Q: What does r²SCAN give for Ba$_{3}$WO$_{6}$ (tribarium tungstate) (P-1, No. 2)?
A: The distance to the next valence band is 0.03 eV.

Q: What does r²SCAN give for Bi$_{2}$GeO$_{5}$ (Cm, No. 8)?
A: The distance to the next valence band is 0.30 eV.

Task: estimate the r2SCAN+rVV10 result for C18H28Br2 (P-1).
Answer: distance to the next valence band 0.48 eV

Q: What does r2SCAN+rVV10 give for Na2BaAs4 (C2/c)?
A: The distance to the next valence band is 0.30 eV.